| crystal | symmetry | method | result |
|---|---|---|---|
| TiVGaN | P63mc | r²SCAN | formation energy from the elements -1.10 eV atom⁻¹ |
| hexagonal NaNbSe2 | No. 194 | r²SCAN+rVV10 | formation energy from the elements -1.20 eV atom⁻¹ |
| orthorhombic GeAs4O12 | No. 60 | r²SCAN | V/N 12.6 Å³/atom |
| rhombohedral CdGaSbS(11-20) surface | No. 160 | r²SCAN+rVV10 | surface formation energy 0.56 J m⁻² |